* β-carborundum, Al incorporated on the C sublattice (Al_C), q = +3, spin moment 2 μB, Al relaxed off-site into an interstitial-vacancy-like configuration, defect density 1e20 cm⁻³, without phonon-carrier scattering: r²SCAN + T-matrix and Boltzmann transport (remark: this method missed its lab check on dopants that give free carriers; the defect's scattering is probably a little low; leaves out scattering by the defect's spin or reorientation; may not be converged in the phonon mesh) phonon thermal conductivity at 200 K 246 W/mK, phonon thermal conductivity at 400 K 143 W/mK, phonon thermal conductivity at 600 K 105 W/mK